crystal & case & theory & shortest bond from adsorbate O to surface Ru [Å] & C-H bond length within the adsorbate [Å] & C-O bond length within the adsorbate [Å] \\
\hline
CH$_{3}$O/Ru(0001) precovered with tmm at a density of 2.9 nm⁻² & 1.02 nm² cell, tmm: trimethylenemethane & rev-vdW-DF2 & 2.15 & 1.10 & 1.42 \\